Hf4Ru7As6 [Im-3m], interstitial O
functional: r2SCAN
binding energy of one added O atom: 1.27 eV
volume that one added O atom takes up: 11.7 Å³
change of the cell's net moment with one O atom added: 0.00 μB